Computed values

The fluorine–barium complex (FO–BaHf) in m-HfO$_{2}$ (charge -1, on the O site with 3 Hf at 2.04 to 2.14 Å, atom: Ba with 6 O at 2.36 to 2.60 Å and 1 F at 2.42 Å, part of the defect) was studied in r²SCAN, where its Bader charge of Ba (ground state) equals 1.58 e.